Computed values

Formula & Symmetry & System & Theory & Remark & Result \\
\hline
BaNiO2 & No. 63 & Rh-for-Ni substitution (Rh(Ni)), 1/8 substitution & r2SCAN & - & net μ_spin per cell 1 Bohr magnetons; largest on-site spin moment 0.383 Bohr magnetons \\
MgZn3Se2Te2 & No. 156 & Fe-for-Zn substitution (Fe(Zn)) (next to 1 Se and 3 Te), 1/12 substitution & r2SCAN+rVV10 & - & net μ_spin per cell 4 Bohr magnetons; largest on-site spin moment 3.384 Bohr magnetons \\
rock-salt magnesium selenide & - & P-for-Mg substitution (P(Mg)), 1/16 substitution & optB88-vdW & - & net μ_spin per cell 1 Bohr magnetons; largest on-site spin moment 0.546 Bohr magnetons \\
LiNbO3-type ZnTiO3 & R3c & Re substituting for Zn, 1 in 8 & r2SCAN & - & net μ_spin per cell 1 Bohr magnetons \\
In3Al3NP5 & No. 156 & Fe-for-Al substitution (Fe(Al)) (site 1 of 3), 1/9 substitution & LDA & doubtful: the moment doesn't fit the electron count, so bands are partly filled on this k-mesh & net μ_spin per cell 4.62 Bohr magnetons; largest on-site spin moment 3.079 Bohr magnetons \\
barium manganese tetrafluoride & No. 36 & Fe-for-Mn substitution (Fe(Mn)), 1/4 substitution & r2SCAN & not the ground state & net μ_spin per cell 19 Bohr magnetons; largest on-site spin moment 4.375 Bohr magnetons \\
InGaN2 & No. 38 & neutral missing Ga atom (v(Ga)) (site 2 of 2), 32-site supercell & r2SCAN & - & net μ_spin per cell 3 Bohr magnetons; largest on-site spin moment 0.701 Bohr magnetons \\
RbSO2H & No. 12 & Ra-for-Rb substitution (Ra(Rb)) (5-fold site), 1/8 substitution & TASK & - & net μ_spin per cell 1.003 Bohr magnetons; largest on-site spin moment 0.353 Bohr magnetons \\
molybdic oxide & No. 1 & neutral missing O atom (v(O)) (site 12 of 12), 32-site supercell & PBEsol & doubtful & net μ_spin per cell 0.117 Bohr magnetons; largest on-site spin moment 0.015 Bohr magnetons \\
LiBa2ReN4 & P21/m & Rb substituting for Ba (4-fold site), 1 in 8 & TASK & - & net μ_spin per cell 1 Bohr magnetons; largest on-site spin moment 0.154 Bohr magnetons \\
NaTl2MnCl6 & I4/m & neutral Tl interstitial, 30-atom cell & r2SCAN+rVV10 & - & net μ_spin per cell 13 Bohr magnetons; largest on-site spin moment 4.419 Bohr magnetons \\
MgCdSTe & No. 24 & As-for-S substitution (As(S)), 1/8 substitution & AM05 & - & net μ_spin per cell 1 Bohr magnetons; largest on-site spin moment 0.266 Bohr magnetons \\
TiSn4S10 & No. 164 & In-for-Sn substitution (In(Sn)) (site 2 of 2), 1/16 substitution & r2SCAN+rVV10 & doubtful & net μ_spin per cell 1 Bohr magnetons \\
KC2N2I & No. 12 & neutral missing N atom (v(N)), 24-site supercell & AM05 & - & net μ_spin per cell 0.999 Bohr magnetons; largest on-site spin moment 0.457 Bohr magnetons \\
weberite (Na2MgAlF7) & - & O-for-F substitution (O(F)) (next to 1 Al), 1/28 substitution & PBEsol & - & net μ_spin per cell 1 Bohr magnetons; largest on-site spin moment 0.785 Bohr magnetons \\
GaAl2P3 & No. 186 & neutral missing P atom (v(P)) (next to 3 Al and 1 Ga), 36-site supercell & r2SCAN & - & net μ_spin per cell 1 Bohr magnetons; largest on-site spin moment 0.137 Bohr magnetons \\